When Ti$_3$V$_2$Ge$_3$ (P6$_3$/mcm) (gap: HSE06) is calculated with Meep, on PBEsol, the two-pitch best-focus delta of the mask is 5.8 nm and the contrast for dense lines and spaces on the mask is 95.1 %.